| Compound | System | Theory | Remark | Result |
|---|---|---|---|---|
| clean Mo(110) | reaction [C5H14NSi]* + SiH2(NEt2)2 → NEt2* + [C5H14NSi]SiH2(NEt2)* (SiH2(NEt2)2 = bis(diethylamino)silane) at a full inhibitor layer of (dimethylamino)trimethylsilane (bound by SiMe3(NMe2) → SiC5H14N* + ½ H2; 2.0 per nm²), cell footprint 1.54 nm² | r2SCAN+rVV10 | not checked against measurements; from a constrained structure, not a true saddle | transition-state energy (relative to the separated reactants) 2.68 eV; activation barrier (from the adsorbed state) 3.28 eV |
| amorphous SiOCN with 11% H (modelled as Si40O40N18C10H14) | one triplet O2 molecule | rev-vdW-DF2 on r2SCAN+rVV10 geometries | not checked against measurements; the glass is a bond-switching model; the search can miss sites where the gas takes an electron or reacts; in some cells the barrier is only a lower bound for its path | barrier to permeation (highest point of the easiest path through the glass, relative to the free gas, median over 5 cells) 0.57 eV; barrier to diffusion (highest point of the easiest path through the glass, relative to the lowest site, median over 5 cells) 0.87 eV |